First-principles data

compound, symmetry, system, functional, remark, result
Al2 As1 Sb1, R3m, -, DFT-PBE, -, formation energy -0.3 eV per atom
hexagonal perovskite RbNiCl₃, -, under biaxial strain of -0.75% in the (0001) plane, DFT-PBE, doubtful, hole mass (harmonic mean over directions) 1.671 m_e
In2SeS, R3m, -, r²SCANh, -, calculated band gap 1.4 eV
cubic BaFeO3, Pm-3m, no spin, DFT-r2SCAN, doubtful, density of states within about 0.4 eV of the Fermi level 1.105 states/eV per atom
cubic CsPbBr₃, -, pressure: 0.5 GPa, DFT-PBE, -, mean electron effective mass 0.22 electron masses
Al1 Bi2 Fe1 O6, R3, -, PBE0, -, largest spin moment on one atom 4.194 μB
B8 Cu1 Mn1, C2/m, pressure: 6 GPa, DFT-PBEsol, -, lattice constant a 7.041 Å; lattice constant b 2.959 Å; lattice constant c 7.244 Å; density 4.532 g/cm³; mean distance to the nearest neighbour 1.758 Å; shortest distance from Cu to its first shell of neighbours 2.019 Å
BaCaHfZrO6, I-4, -1% biaxial strain in the (100) plane, DFT-r2SCAN, -, mean electron effective mass 1.18 electron masses
Bi2 Tl1, P6/mmm, -, DFT-PBE, -, bulk modulus 40 GPa
Cd1 Mg2 O8 Zn5, Cm, under biaxial strain of +1% in the (001) plane, DFT-PBEsol, -, mean electron effective mass 0.18 electron masses
F6 Hg1 Li1 V1, P-31c, -, PBE+U, -, formation energy -2.7 eV per atom
Bi2 Se1 Te2, -, "ultrathin sheet, in-plane εxx = εyy = +0.75%", PET-MAD-S 1.6 (machine-learned potential), -, "energy relative to the unstrained cell 0.728 meV/atom; mean in-plane stress, positive in tension 0.471 N/m"
Cu1 In1 O4 Sc2, P-6m2, -, DFT-r2SCAN, -, formation energy -2.7 eV per atom
LiCuAsCl, Pmmn, on the lattice of LiAgAsCl, r²SCAN+SOC, -, calculated band gap 0.0 eV
Sc2 Se2 Te1, -, "ultrathin sheet, in-plane εxx = εyy = +0.75%", DFT-PBE, -, mean distance to the nearest neighbour 2.760 Å; height between the outermost atoms 6.430 Å; shortest distance from Sc to its first shell of neighbours 2.635 Å; longest distance from Sc to its first shell of neighbours 2.899 Å
Cu2 Ni1 Sn1, Amm2, "uniaxially strained by +2.4% along [010], zero transverse strain", DFT-PBEsol, -, mean distance to the nearest neighbour 2.575 Å; shortest distance from Cu to its first shell of neighbours 2.516 Å; longest distance from Cu to its first shell of neighbours 3.033 Å